Within r²SCAN, Ba₂Pt₂Zn [#139] is found to have an energy width of the hyperbolic regime of 0.20 eV, a chroma in the L*a*b* color space of 5, a lightness index L* of 66, an a* (redness/greenness) of 5, a CIE b* of -3 and a minimum plasma energy over polarizations of 2.92 eV.
Within r²SCAN, Nb₃Mo₂ReAl₂ [#5] is found to have an energy width of the hyperbolic regime of 0.00 eV, a chroma in the L*a*b* color space of 2, a lightness index L* of 79, an a* (redness/greenness) of 1, a CIE b* of -1 and a minimum plasma energy over polarizations of 2.49 eV.